First-principles data

formula, symmetry, system, method, remark, result, experiment
D0c Pt3Al, -, "Ni_Al center, with 12.5% nickel", r2SCAN meta-GGA, -, unit-cell edge length a 5.497 Å; c 7.761 Å, -
gallium, Cmcm, "(1 1 0) slab, film 10.5 angstroms in thickness", MACE-MPA-0 (machine-learned potential), -, surface energy γ 0.42 J/m2, Ga (Cmce): mean surface energy = 0.767 J/m² (283 to 293 K)
Ir2 La5 Sb1, Fmmm, "Bi_Sb center, 1/4 substitution", DFT (PBEsol), -, unit-cell edge length a 11.40 Å; unit cell dimension b 11.40 Å; c 13.72 Å; ⟨d⟩ from the doped site to its 10 NNs 3.443 Å; ΔV_atom/V_atom 0.614 %, -
Cd3HgO4, Pmn21, "(110) surface, 9.6 Å film", r2SCAN+D3(BJ)-ATM, -, ionization energy 6.12 eV, -
Cs2CaCdI6, -, "(10-10) film, about 7 Å thick, with Cl for the outermost I", rev-vdW-DF2, -, electron affinity (EA) 2.64 eV, -
Ag1 Cr2 H4 O10 Sc1, P-1, -, r2SCAN meta-GGA, -, unit-cell edge length a 5.582 Å; unit cell dimension b 6.041 Å; c 7.318 Å, -
W2Ir5Pt, Amm2, "Rh substituting for Ir (site 2 of 3), 1 in 20", r2SCAN meta-GGA, -, unit-cell edge length a 4.413 Å; unit cell dimension b 5.534 Å; c 9.536 Å; ⟨d⟩ from the doped site to its 12 NNs 2.741 Å; ΔV_atom/V_atom -0.107 %, -
U2Fe2Sn, P4/mbm, "(100) surface, 10.8 Å film", DFT (PBEsol), -, work function φ 3.51 eV, -
Nb3 S5, P1, "Zr_Nb center (site 3 of 6), 1/12 substitution", DFT (PBEsol), -, calculated electronic gap between occupied and empty levels 0.000 eV, -
Cr4 Ni1, Fmmm, -, N12, doubtful: it includes the strain energy of another functional's geometry, ΔHf 0.05 eV/atom, -
Al4 Ga1 N6 Sc1, P3m1, "neutral v_Al center (site 4 of 4), 36-site supercell", DFT (PBEsol), -, calculated widest band gap in the vicinity of the Fermi level 2.080 eV; calculated electronic gap between occupied and empty levels 0.056 eV, -
Bi1 In1 Sn1, I4mm, "(1 0 0) slab, film 5.4 angstroms in thickness", HSEsol, -, calculated VBM–CBM gap 0.00 eV, -
Pd3 Pt4, Immm, "(0 1 0) slab, film 9.8 angstroms in thickness", v2-sregTM, -, density of states N(E) averaged over approximately EF ± 0.2 eV 1.807 states/eV per atom, -
Nb5 Rh1 Ta2, I4/mmm, "neutral v_Rh center, 32-atom supercell, referenced to the pure elements", PET-OMat-S (machine-learned potential), -, formation energy E_f 3.88 eV, -
Bi2 Hf1 Pd9, P4/mmm, "neutral N_i center, 24-atom supercell, referenced to the pure elements", r2SCAN meta-GGA, -, formation energy E_f 1.17 eV, -
B-vanadia, -, "Hf_V center, with 25% hafnium", evGW@r2SCAN, -, calculated electronic gap between occupied and empty levels 2.204 eV, -
Ca1 P3 Rh4, P4/mmm, "neutral v_Rh center, 32-atom supercell, referenced to the pure elements", SCAN+rVV10, doubtful: it includes the strain energy of another functional's geometry, formation energy E_f 1.85 eV, -
SnGeSe2, -, "neutral Ge vacancy (site 1 of 2) in a sheet, 32-atom cell", DFT (PBEsol), doubtful, work function φ 4.70 eV, -
Hf1 Nb2 O8 Ti1, Cmm2, "Bi_Ti center, 1/4 substitution", DFT (PBEsol), -, density of states N(E) averaged over approximately EF ± 0.4 eV 0.458 states/eV per atom; spin polarization near EF 33.29 %; total magnetic moment per cell 6.083 Bohr magnetons; largest on-site spin moment 0.507 Bohr magnetons, -
Co13 Pd1, Cm, "neutral v_Co center (site 7 of 13), 42-site supercell", DFT (PBEsol), -, mean outward NN displacement Δr around the defect -0.019 Å; maximum change in position of a host atom 0.080 Å, -
Bi2S2Se, Immm, -, TM, doubtful: it includes the strain energy of another functional's geometry, ΔHf -0.37 eV/atom, -
ZrTiVN3, P3m1, "C substituting for N (next to 3 Ti and 3 V), 1 in 12", r2SCAN meta-GGA, -, unit-cell edge length a 3.075 Å; c 7.434 Å; ⟨d⟩ from the doped site to its 6 NNs 2.066 Å; ΔV_atom/V_atom 0.619 %, -
RbSiH3, P21/m, "neutral Rb interstitial, 30-atom cell, from the pure elements", DFT-LDA, doubtful: it includes the strain energy of another functional's geometry, formation energy E_f 1.12 eV, -
As1 Mn1 Se1, P2_1/c, -, DFT (PBEsol), -, cell volume per atom 15.9 Å^3/atom, -